Simulation summary

Crystal & Symmetry & Theory & Remark & Energy of mixing from BaTiO3 and SrTiO3 in the Pm-3m structure [meV/atom] \\
\hline
BaSr$_2$Ti$_3$O$_9$ & #164 & TPSS & doubtful: it includes the strain energy of another functional's geometry & 4.692 \\